Relaxed structures from a DFT study of Mg on In's site at the In core of the 90° Shockley partial in InP (F-43m)

They can include metastable forms and reference structures, such as a clean host or a free molecule. Learned potentials proposed many of the starting structures, and made any amorphous part.

The defect in the dipole's cell (In287MgP288, charge -1), relaxed in r2SCAN:
576
Lattice="20.4103 -20.5032 0.021 22.9027 20.5032 -0.0398 0 0 16.707" pbc="T T T"
P 11.416 -10.673 0.023
P 18.674 -10.678 0.008
In 21.088 -9.826 0.005
P 21.133 -7.265 0.007
P 28.298 -7.264 0
In 8.951 -6.389 0.015
In 23.542 -6.398 0.002
In 30.699 -6.425 0.015
P 30.766 -3.871 -0.004
P 37.69 -3.913 -0.005
P 8.86 -3.829 0.011
P 23.683 -3.839 -0.001
In 3.981 -2.978 0.004
In 18.922 -2.985 0.001
P 3.627 -0.43 0.011
In 8.171 0.474 0.042
P 36.884 2.936 -0.004
P 22.064 2.99 -0.01
P 15.015 3.118 0.006
In 39.294 3.846 -0.024
In 17.393 3.915 0.01
In 24.488 3.862 -0.015
In 10.289 3.95 0.006
P 24.598 6.419 -0.008
P 31.882 6.355 0.031
P 17.447 6.454 0.009
In 34.306 7.241 -0.006
In 12.666 7.281 -0.008
In 19.841 7.294 -0.002
In 27.023 7.261 -0.004
P 12.653 9.814 -0.011
P 19.845 9.843 0.001
P 27.053 9.825 -0.009
In 15.05 10.649 0.029
In 22.243 10.7 -0.01
In 29.473 10.678 0.003
P 29.439 13.244 -0.017
P 22.191 13.255 -0.016
In 17.391 14.048 -0.008
In 24.595 14.109 -0.022
In 19.637 17.503 -0.03
In 31.878 3.768 0.092
P 15.007 13.189 0.074
In 33.164 -3.052 0.238
In 14.537 0.61 0.221
P 33.914 -0.614 0.846
In 12.074 0.608 1.565
P 35.995 -0.596 1.789
In 12.673 -6.323 2.043
P 12.765 -3.74 1.957
P 30.018 -0.489 1.989
In 25.367 0.443 1.992
In 40.873 0.444 2.042
In 6.746 3.922 2.048
In 9.061 7.311 2.049
In 23.231 17.516 2.046
P 22.883 20.065 2.016
P 17.635 -17.508 2.095
In 20.042 -16.652 2.09
P 19.918 -14.096 2.093
P 27.084 -14.041 2.071
In 15.027 -13.273 2.101
In 22.321 -13.244 2.087
P 15.035 -10.688 2.096
P 22.286 -10.685 2.09
P 29.45 -10.658 2.083
In 31.862 -9.877 2.092
In 10.214 -9.777 2.116
In 17.46 -9.827 2.098
In 24.683 -9.816 2.089
P 17.511 -7.256 2.103
P 24.716 -7.263 2.089
P 31.848 -7.347 2.087
P 10.232 -7.187 2.103
In 19.939 -6.405 2.096
In 27.117 -6.414 2.084
P 27.217 -3.86 2.074
P 5.233 -3.818 2.105
P 20.087 -3.843 2.102
In 36.518 -3.098 2.099
In 22.514 -2.967 2.083
In 29.616 -3.025 2.079
In 7.653 -2.922 2.132
In 15.285 -2.932 2.071
P 15.897 -0.438 2.127
P 22.916 -0.426 2.061
In 4.797 0.434 2.12
In 18.273 0.431 2.113
P 4.399 2.979 2.071
P 18.512 2.986 2.094
P 25.703 2.989 2.061
P 11.441 3.053 2.056
In 35.549 3.703 2.087
In 28.167 3.814 2.065
In 20.907 3.86 2.088
In 13.802 3.965 2.069
P 35.51 6.311 2.069
P 21.008 6.416 2.087
P 28.242 6.387 2.077
P 13.849 6.492 2.093
In 30.679 7.232 2.123
In 16.257 7.281 2.098
In 23.411 7.282 2.084
P 16.25 9.821 2.112
P 23.439 9.841 2.081
P 30.704 9.818 2.091
In 18.641 10.678 2.091
In 25.851 10.697 2.079
P 18.588 13.227 2.089
P 25.816 13.26 2.071
In 20.975 14.095 2.073
In 28.231 14.123 2.076
P 20.845 16.648 2.056
In 34.23 -6.512 2.207
P 7.253 -0.377 2.23
P 33.037 2.872 2.228
P 34.167 -3.985 2.358
In 32.354 0.386 2.61
P 12.351 -0.441 3.901
In 28.82 0.421 4.035
In 37.13 0.416 3.994
P 30.639 -4.058 4.15
In 11.634 -2.904 4.104
P 3.539 -0.45 4.146
P 26.422 -0.437 4.134
P 39.618 -0.436 4.076
In 1.134 0.432 4.144
P 14.933 2.979 4.135
P 7.882 3.119 4.143
In 39.291 3.836 4.139
In 10.264 3.966 4.141
P 10.261 6.501 4.131
P 24.44 16.647 4.14
In 19.646 17.531 4.138
P 21.23 -17.519 4.183
In 23.624 -16.658 4.182
P 16.281 -14.102 4.184
P 23.507 -14.104 4.18
In 18.698 -13.248 4.18
In 25.895 -13.237 4.177
P 11.421 -10.688 4.194
P 18.677 -10.685 4.182
P 25.853 -10.689 4.178
In 28.247 -9.853 4.174
In 13.833 -9.78 4.179
In 21.089 -9.831 4.179
P 21.134 -7.271 4.18
P 28.247 -7.318 4.174
P 13.861 -7.192 4.165
In 30.661 -6.574 4.179
In 16.308 -6.371 4.19
In 23.54 -6.4 4.175
In 9.028 -6.25 4.191
P 37.706 -3.89 4.198
P 16.426 -3.803 4.203
P 23.674 -3.845 4.171
P 9.066 -3.64 4.19
In 3.938 -2.993 4.179
In 18.894 -2.968 4.188
In 26.084 -2.983 4.162
P 19.338 -0.434 4.246
In 14.738 0.409 4.221
In 21.772 0.438 4.183
P 29.354 2.943 4.177
P 22.085 2.988 4.171
P 36.863 2.967 4.161
In 17.322 3.842 4.172
In 24.508 3.854 4.155
P 31.878 6.347 4.231
P 17.413 6.397 4.184
P 24.616 6.418 4.164
In 34.31 7.223 4.163
In 12.659 7.308 4.178
In 19.81 7.259 4.174
In 27.039 7.275 4.161
P 12.646 9.841 4.175
P 19.829 9.813 4.175
P 27.08 9.847 4.162
In 15.056 10.633 4.207
In 22.226 10.682 4.169
In 29.503 10.725 4.171
P 15.027 13.165 4.25
P 22.174 13.237 4.163
P 29.509 13.309 4.157
In 17.392 14.064 4.182
In 24.576 14.092 4.156
In 8.373 0.604 4.346
In 31.86 3.76 4.312
In 32.934 -3.105 4.437
P 32.244 -0.631 5.077
In 10.842 0.602 5.645
P 30.168 -0.634 5.942
P 36.142 -0.481 6.149
In 29.58 -3.122 6.227
In 7.605 -2.929 6.246
P 6.983 -0.441 6.229
In 40.835 0.431 6.166
P 11.441 3.044 6.186
In 28.133 3.849 6.24
In 13.827 3.872 6.23
P 13.84 6.423 6.244
In 9.06 7.3 6.226
In 25.846 10.677 6.249
P 25.801 13.237 6.241
In 20.969 14.097 6.249
In 28.214 14.096 6.237
P 20.836 16.651 6.232
In 23.222 17.52 6.228
P 22.864 20.069 6.191
P 17.609 -17.516 6.273
In 20.021 -16.661 6.273
P 19.905 -14.102 6.273
P 27.083 -14.058 6.275
In 22.311 -13.25 6.272
In 15.069 -13.229 6.275
P 15.051 -10.656 6.267
P 22.277 -10.691 6.271
P 29.45 -10.664 6.263
In 31.855 -9.858 6.286
In 10.217 -9.782 6.279
In 17.476 -9.817 6.27
In 24.674 -9.826 6.266
P 17.523 -7.254 6.267
P 24.703 -7.274 6.267
P 31.846 -7.325 6.29
P 10.231 -7.192 6.272
In 19.948 -6.405 6.269
In 27.106 -6.444 6.268
In 12.666 -6.311 6.273
P 5.2 -3.853 6.256
P 27.183 -3.894 6.261
P 20.092 -3.848 6.268
P 12.736 -3.723 6.284
In 22.518 -2.975 6.264
In 36.502 -3.021 6.269
In 15.238 -2.921 6.313
P 22.917 -0.435 6.275
In 4.617 0.424 6.267
In 18.114 0.435 6.326
In 25.333 0.457 6.252
P 4.383 2.983 6.254
P 18.485 2.978 6.264
P 25.684 3.001 6.256
In 20.894 3.844 6.254
In 35.638 3.832 6.28
In 6.747 3.898 6.256
P 21 6.403 6.26
P 28.232 6.412 6.258
P 35.557 6.399 6.256
In 16.236 7.258 6.271
In 23.407 7.266 6.251
In 30.668 7.255 6.299
P 16.243 9.802 6.293
P 23.433 9.825 6.254
P 30.7 9.833 6.265
In 18.635 10.661 6.263
P 18.589 13.208 6.262
In 34.239 -6.507 6.352
P 34.184 -3.973 6.446
P 15.653 -0.383 6.446
P 33.217 2.935 6.405
In 33.812 0.438 6.796
P 10.547 -0.438 8.009
In 29.11 0.428 8.168
In 37.35 0.389 8.212
P 13.883 -7.219 8.347
P 30.765 -3.874 8.349
P 37.687 -3.914 8.349
P 8.851 -3.831 8.341
In 26.092 -2.958 8.342
In 11.258 -2.904 8.264
P 26.611 -0.432 8.265
P 39.756 -0.446 8.299
In 1.103 0.428 8.347
In 8.151 0.406 8.297
In 21.735 0.44 8.349
P 7.934 2.982 8.311
P 29.391 2.972 8.304
P 15.001 3.105 8.343
In 39.291 3.844 8.334
In 10.275 3.925 8.256
In 24.486 3.859 8.343
P 24.596 6.416 8.347
P 10.254 6.463 8.304
In 34.307 7.241 8.348
In 12.657 7.27 8.324
In 19.833 7.286 8.349
In 27.022 7.257 8.35
P 12.65 9.805 8.337
P 27.051 9.82 8.344
In 22.236 10.691 8.342
P 22.179 13.245 8.337
P 29.437 13.237 8.333
In 17.389 14.046 8.346
In 24.582 14.096 8.33
P 24.451 16.65 8.314
In 19.634 17.502 8.325
P 21.23 -17.519 8.362
In 23.625 -16.659 8.367
P 16.282 -14.095 8.368
P 23.515 -14.1 8.359
In 18.699 -13.243 8.366
In 25.896 -13.203 8.353
P 11.417 -10.673 8.375
P 18.674 -10.679 8.363
P 25.873 -10.656 8.355
In 13.837 -9.798 8.362
In 21.087 -9.826 8.361
In 28.275 -9.818 8.354
P 21.132 -7.265 8.362
P 28.298 -7.269 8.356
In 8.948 -6.386 8.358
In 16.326 -6.398 8.361
In 23.541 -6.398 8.357
In 30.697 -6.428 8.369
P 16.468 -3.84 8.364
P 23.683 -3.839 8.353
In 3.956 -2.996 8.351
In 18.916 -2.988 8.364
P 3.514 -0.459 8.372
P 19.318 -0.449 8.382
P 36.882 2.934 8.352
P 22.061 2.987 8.351
In 31.879 3.768 8.446
In 17.38 3.904 8.353
P 17.44 6.445 8.359
P 31.883 6.355 8.384
P 19.839 9.835 8.354
In 15.046 10.644 8.378
In 29.472 10.673 8.355
P 15.005 13.185 8.426
In 33.163 -3.052 8.591
In 14.543 0.596 8.57
P 33.913 -0.616 9.197
In 12.011 0.665 9.756
P 35.994 -0.596 10.149
P 12.719 -3.684 10.316
P 30.02 -0.491 10.341
In 25.368 0.442 10.349
P 11.441 3.092 10.341
P 27.092 -14.069 10.425
In 22.321 -13.245 10.448
P 22.286 -10.687 10.446
P 29.454 -10.682 10.438
In 31.861 -9.884 10.44
In 24.683 -9.819 10.444
P 31.847 -7.353 10.439
P 24.717 -7.266 10.442
P 10.227 -7.183 10.449
In 27.118 -6.416 10.439
In 12.657 -6.282 10.4
P 27.218 -3.862 10.427
In 7.616 -2.96 10.446
In 22.515 -2.97 10.439
In 29.617 -3.027 10.432
In 15.255 -2.946 10.43
P 7.181 -0.445 10.444
P 22.919 -0.429 10.424
In 4.754 0.406 10.417
In 40.865 0.44 10.414
P 4.42 2.966 10.42
P 18.488 2.98 10.448
P 25.702 2.989 10.417
In 35.549 3.703 10.443
In 28.167 3.814 10.419
In 6.786 3.887 10.398
In 20.89 3.852 10.444
In 13.805 3.983 10.396
P 35.509 6.311 10.424
P 20.997 6.408 10.44
P 28.242 6.386 10.431
P 13.848 6.505 10.434
In 9.07 7.281 10.398
In 16.257 7.284 10.446
In 23.402 7.273 10.437
P 23.43 9.832 10.434
P 30.704 9.817 10.444
In 18.64 10.677 10.444
In 25.842 10.684 10.432
P 18.585 13.225 10.443
P 25.801 13.243 10.422
In 20.972 14.092 10.428
In 28.215 14.099 10.424
P 20.842 16.645 10.412
In 23.227 17.512 10.403
P 22.872 20.061 10.408
P 17.632 -17.511 10.454
In 20.038 -16.654 10.454
P 19.917 -14.097 10.451
In 15.026 -13.273 10.457
P 15.035 -10.688 10.452
In 10.214 -9.774 10.466
In 17.46 -9.829 10.454
P 17.512 -7.259 10.461
In 19.939 -6.409 10.452
P 5.202 -3.849 10.45
P 20.088 -3.847 10.46
In 36.518 -3.097 10.455
P 15.82 -0.444 10.529
In 18.217 0.429 10.495
In 30.679 7.231 10.476
P 16.249 9.822 10.463
In 34.229 -6.515 10.56
P 33.037 2.872 10.582
P 34.167 -3.987 10.71
In 32.356 0.385 10.961
P 12.024 -0.335 12.278
P 39.618 -0.438 12.448
In 28.824 0.421 12.388
In 37.133 0.415 12.35
In 10.298 3.93 12.443
P 21.248 -17.522 12.537
In 23.647 -16.672 12.531
P 16.281 -14.104 12.538
P 23.517 -14.115 12.533
In 18.697 -13.25 12.536
In 25.903 -13.245 12.523
P 11.418 -10.684 12.547
P 18.677 -10.688 12.536
P 25.857 -10.696 12.529
In 28.253 -9.863 12.525
In 13.829 -9.774 12.528
In 21.089 -9.834 12.533
P 21.137 -7.274 12.534
P 28.249 -7.326 12.527
P 13.855 -7.182 12.508
In 30.662 -6.578 12.532
In 16.306 -6.373 12.545
In 23.541 -6.402 12.528
In 9.017 -6.269 12.538
P 30.64 -4.061 12.503
P 23.678 -3.848 12.524
P 9.026 -3.665 12.526
In 3.945 -2.995 12.532
In 18.889 -2.972 12.541
In 26.086 -2.983 12.514
In 11.561 -2.882 12.468
P 3.592 -0.446 12.522
P 26.428 -0.438 12.486
In 1.172 0.429 12.515
In 21.761 0.436 12.537
Mg 7.976 0.627 12.491
P 29.356 2.944 12.53
P 14.891 2.992 12.486
P 22.076 2.985 12.523
P 36.863 2.967 12.517
P 7.942 3.08 12.5
In 17.303 3.836 12.526
In 39.291 3.834 12.496
In 24.501 3.852 12.509
P 17.403 6.393 12.536
P 24.611 6.415 12.517
P 10.274 6.47 12.49
In 34.309 7.225 12.516
In 12.661 7.311 12.523
In 19.803 7.255 12.528
In 27.035 7.271 12.515
P 12.645 9.842 12.527
P 19.826 9.81 12.528
P 27.075 9.842 12.515
In 22.224 10.68 12.523
In 29.498 10.717 12.525
P 22.175 13.236 12.516
P 29.499 13.298 12.508
In 17.392 14.064 12.536
In 24.577 14.092 12.509
P 24.446 16.648 12.495
In 19.648 17.53 12.495
P 37.707 -3.89 12.553
P 16.419 -3.806 12.556
P 19.322 -0.437 12.603
In 14.567 0.433 12.555
P 31.877 6.348 12.585
In 15.056 10.633 12.559
P 15.026 13.165 12.603
In 31.861 3.76 12.666
In 32.935 -3.107 12.79
P 32.246 -0.633 13.431
P 30.17 -0.634 14.295
P 36.139 -0.482 14.501
In 40.857 0.433 14.524
In 11.376 0.652 14.49
P 17.619 -17.515 14.626
In 20.032 -16.664 14.623
P 19.909 -14.104 14.626
P 27.094 -14.055 14.624
In 22.315 -13.254 14.62
In 15.068 -13.23 14.626
P 15.05 -10.658 14.612
P 22.279 -10.694 14.623
P 29.456 -10.672 14.616
In 31.859 -9.858 14.641
In 10.216 -9.781 14.635
In 17.475 -9.82 14.622
In 24.675 -9.827 14.614
P 17.525 -7.257 14.617
P 24.704 -7.275 14.619
P 31.846 -7.326 14.645
P 10.225 -7.189 14.627
In 19.95 -6.408 14.62
In 27.107 -6.444 14.617
In 12.661 -6.313 14.618
P 20.096 -3.852 14.615
P 27.185 -3.895 14.613
P 5.218 -3.839 14.613
P 12.726 -3.716 14.616
In 29.582 -3.123 14.579
In 22.521 -2.978 14.614
In 36.503 -3.022 14.622
In 7.632 -2.941 14.611
P 7.215 -0.413 14.597
P 22.926 -0.439 14.617
In 4.776 0.414 14.607
In 25.339 0.457 14.601
P 4.427 2.971 14.599
P 18.47 2.979 14.616
P 25.685 3.001 14.606
P 11.45 3.146 14.589
In 20.885 3.843 14.605
In 28.134 3.849 14.593
In 35.637 3.833 14.633
In 6.786 3.905 14.589
In 13.878 3.926 14.609
P 20.997 6.403 14.613
P 28.232 6.412 14.611
P 35.556 6.4 14.609
P 13.845 6.461 14.605
In 9.073 7.29 14.58
In 16.249 7.273 14.628
In 23.405 7.268 14.604
P 16.248 9.813 14.647
P 23.435 9.829 14.607
P 30.699 9.834 14.62
In 18.642 10.667 14.617
In 25.848 10.683 14.603
P 18.594 13.214 14.616
P 25.809 13.245 14.595
In 20.976 14.101 14.604
In 28.223 14.105 14.59
P 20.847 16.656 14.587
In 23.234 17.523 14.584
P 22.893 20.072 14.557
In 34.239 -6.507 14.706
In 15.233 -2.914 14.66
In 18.069 0.438 14.661
In 30.668 7.256 14.653
P 34.185 -3.974 14.8
P 15.58 -0.362 14.757
P 33.217 2.935 14.759
In 33.812 0.439 15.149
In 29.111 0.428 16.521
In 11.292 -2.988 16.645
P 10.551 -0.495 16.557
P 26.612 -0.432 16.617
P 39.756 -0.446 16.644
In 37.351 0.392 16.558
P 21.246 -17.521 16.709
In 23.64 -16.662 16.701
P 16.282 -14.093 16.719
P 23.521 -14.102 16.707
In 18.699 -13.242 16.716
In 25.896 -13.195 16.698
P 25.873 -10.65 16.704
In 13.84 -9.807 16.708
In 28.276 -9.812 16.7
P 13.889 -7.231 16.684
In 16.328 -6.397 16.707
P 16.473 -3.838 16.702
In 26.092 -2.957 16.694
P 19.328 -0.447 16.692
In 1.18 0.43 16.689
In 21.742 0.442 16.682
P 7.939 3.028 16.687
P 29.391 2.972 16.657
P 10.261 6.481 16.675
P 24.474 16.666 16.67
